First-principles data

| formula | theory | remark | formation energy [eV/atom] |
|---|---|---|---|
| α-Zn2V2O7 | HSE06 | doubtful: it includes the strain energy of another functional's geometry | -2.1 |